Crystal & Space group & Case & Method & Result \\
\hline
zinc(II) oxide (ZnO) & - & +2% [0001] uniaxial strain & revPBE+D3(BJ) & elastic strain energy 2.180 meV atom⁻¹; uniaxial tensile stress (negative in compression) 2.997 GPa \\
scandium copper indium oxide (ScCu2InO4) & C2/m, monoclinic & - & PBE+U & electron effective mass m* 0.48 m_0 \\